Fe4Pd5 (space group I4/mmm) was studied in r2SCAN, where its slope of ln(magnetic moment) vs. ln(volume) equals 0.30 and its B equals 176 GPa.
Within r2SCAN, Y3Au7Sn3 (space group P63/m) is found to have an ε″ (interband, 0.5 eV) of 88, an ε″ (interband, 0.75 eV) of 46, an ε″ (interband, 1 eV) of 27, an ε″ (interband, 1.25 eV) of 25, an ε″ (interband, 1.5 eV) of 29 and an ε″ (interband, 2 eV) of 18.
MnRhVSe4 (space group P1) was studied in r2SCAN, where its distance to the convex hull equals 42 meV atom⁻¹, its cohesive energy equals 4.12 eV atom⁻¹ and its density equals 6.26 g/cm³.
Within r2SCAN, TlUSbO6 (space group Imma) is found to have a ΔHf of -2.20 eV atom⁻¹.
Within r2SCAN+rVV10, CsNd2CuSe4 (space group Cmcm) is found to have a bulk modulus B of 48 GPa.
Ni2PtSe6 (space group C2/m) was studied in r2SCAN+rVV10, where its average Bader charge of Ni equals 0.49 e, its average Bader charge of Pt equals 0.15 e and its average Bader charge of Se equals -0.19 e.
Within r2SCAN+rVV10, TaAt4 (space group C2/m) is found to have a distance to the convex hull of 26 meV atom⁻¹, a density of 8.70 g/cm³, a formation energy per atom including spin-orbit coupling of -0.135 eV atom⁻¹ and a density of states at the Fermi level with spin-orbit coupling of 0.25 per eV per atom.
Within r2SCAN+U, MnRhGeO6 (space group P42nm) is found to have a number of 4p electrons per germanium atom in filled states of 0.9, a barycentre of the filled part of the Ge 4p band referenced to the valence band edge Ev of -6.14 eV, a number of 2p electrons per oxygen atom in filled states of 4.9 and a barycentre of the filled part of the O 2p band referenced to the valence band edge Ev of -4.16 eV.
SrMgRh4 (space group F-43m) was studied in r2SCAN, where its shortest Rh–Rh bond length equals 2.63 Å, its NN Mg–Rh separation equals 3.10 Å and its NN Sr–Rh separation equals 3.10 Å.
La2Ir5Ge4 (space group Fmmm) was studied in r2SCAN, where its density of states at the Fermi level with spin-orbit coupling equals 0.45 per eV per atom.
LiAgAt2 (space group P3m1) was studied in r2SCAN+SOC, where its valence-band spin splitting equals 1 meV, its spin splitting ΔCB equals 13 meV and its spin-splitting parameter α of the conduction band equals 0.63 eV Å.
K3SbS3 (space group P213) was studied in r2SCAN+rVV10, where its barycentre of the filled part of the S 3p band referenced to the valence band edge Ev equals -1.28 eV.
CsTlCuF6 (space group Imma) was studied in HSE06, where its calculated E_gap equals 3.14 eV.
Within r2SCAN, Nd2MoTe4O14 (space group P-1) is found to have a number of 5d electrons per neodymium atom in filled states of 1.1, a barycentre of the filled part of the Nd 5d band referenced to the valence band edge Ev of -3.10 eV, a number of 4d electrons per molybdenum atom in filled states of 3.4, a barycentre of the filled part of the Mo 4d band referenced to the valence band edge Ev of -4.02 eV, a number of 5s electrons per tellurium atom in filled states of 1.4 and a barycentre of the filled part of the Te 5s band referenced to the valence band edge Ev of -8.08 eV.
Ga3ZrI7 (space group Cm) was studied in r2SCAN+rVV10, where its Vzz(Zr) equals -0.61 ×10²¹ V/m², its η of the EFG at Zr equals 0.46, its magnitude of CQ(Zr) equals 2.60 MHz and its highest Zr NQR frequency equals 0.752 MHz.
Na2NpTaN4 (space group P2/m) was studied in r2SCAN, where its me* (DOS) equals 1.8 m₀, its Nc at 300 K equals 6e+19 cm^-3, its spacing of the two lowest conduction bands in the spin channel of the CBM equals 0.24 eV, its mh* equals 3.1 m₀, its hole density-of-states effective mass equals 6.9 m₀ and its effective density of states at the valence band edge at 300 K equals 4.6e+20 cm^-3.
ordered Mg0.5Zn0.5S (space group P3m1) was studied in r2SCAN, where its ΔHf equals -1.30 eV atom⁻¹.
K2NaIrO4 (space group I-4) was studied in r2SCAN shifted to the HSE06 gap, where its static refractive index n(0) equals 2.05, its optical permittivity ε_opt equals 4.21, its index of refraction at 589 nm equals 1.89, its optical birefringence (λ → ∞) equals 0.544, its birefringence at 589 nm equals 0.560 and its absorption threshold for vertical transitions at α = 1 μm⁻¹ equals 1.41 eV.
Sc2ZrGa2 (space group P4/mbm) was studied in r2SCAN, where its slope of ln(magnetic moment) vs. ln(volume) equals 1.40 and its B equals 87.4 GPa.
Fe2Pd6Ga (space group Fmmm) was studied in r2SCAN, where its density of states at the Fermi level equals 0.49 per eV per atom.
Li4FeAlO6 (space group C2) was studied in r2SCAN+U, where its ΔHf equals -2.24 eV atom⁻¹.
LaCrSb3 (space group Pbcm) was studied in r2SCAN+rVV10, where its magnitude of CQ(Cr) equals 1.75 MHz and its highest Cr NQR frequency equals 0.914 MHz.
YZr2Ga6 (space group P6/mmm) was studied in r2SCAN, where its elastic stiffness C11 equals 226 GPa, its elastic stiffness C12 equals 74.9 GPa, its elastic stiffness C13 equals 57.7 GPa, its elastic stiffness C33 equals 139 GPa and its elastic stiffness C44 equals 76.6 GPa.
NpBPO (space group Pmc21) was studied in r2SCAN, where its Vzz(O) equals 5.92 ×10²¹ V/m², its η of the EFG at O equals 0.63, its magnitude of CQ(O) equals 3.66 MHz and its highest O NQR frequency equals 1.03 MHz.
Zr2In9 (space group P-3m1) was studied in r2SCAN, where its V/N equals 24.1 Å³/atom.
Within r2SCAN+rVV10, C16H14O4 (space group Cc) is found to have a mean Bader basin volume V_Bader of C of 9.7 Å^3, a mean Bader basin volume V_Bader of H of 6.1 Å^3 and a mean Bader basin volume V_Bader of O of 15.9 Å^3.
BaCuAlGe2 (space group I-4m2) was studied in r2SCAN, where its plasma frequency equals 2.72 eV, its rms electron group velocity at EF equals 5.09 ×10⁵ m/s, its λ × ρ0 equals 36.2 ×10⁻¹⁶ Ω m², its lowest Drude plasma frequency equals 2.36 eV, its plasma frequency along the direction where it is highest equals 2.89 eV and its electrical resistivity times electron mean free path (ρ·λ) for transport along the best axis equals 33.1 ×10⁻¹⁶ Ω m².
Within r2SCAN, Sc4AsP2 (space group Cmcm) is found to have an elastic stiffness C11 of 175 GPa, an elastic stiffness C12 of 59.2 GPa, an elastic stiffness C13 of 47.2 GPa, an elastic stiffness C22 of 144 GPa, an elastic stiffness C23 of 67.8 GPa and an elastic stiffness C33 of 154 GPa.
Within r2SCAN+rVV10, Fr2PdAs2 (space group Cmcm) is found to have a hole mass parallel to the c-axis of 0.62 m₀, a hole eff. mass (a direction) of 1.6 m₀ and a hole mass along the b-axis of 5.9 m₀.
SrBi4S7 (space group Cm) was studied in GW (G₀W₀@r2SCAN), where its calculated direct gap Eg^dir equals 1.83 eV, its QP renormalization factor Z_VBM equals 0.76, its CBM quasiparticle weight Z equals 0.79, its calculated E_gap with SO coupling equals 1.15 eV and its calculated min. direct gap (incl. SOC) equals 1.31 eV.
V3Ru3Si2 (space group R3m) was studied in r2SCAN, where its net magnetic moment μ equals 0.13 μB per atom.
Within r2SCAN, Bi2O2S (space group P-3m1) is found to have a number of 3p electrons per sulfur atom in filled states of 4.8 and a barycentre of the filled part of the S 3p band referenced to the valence band edge Ev of -1.72 eV.